Cs$_{4}$Ac$_{3}$YTe$_{8}$ [C2/m] by r²SCAN → mean bond length at the Ac site for 6-fold coordination 3.347 angstrom, mean bond length at the Y site for 6-fold coordination 3.179 angstrom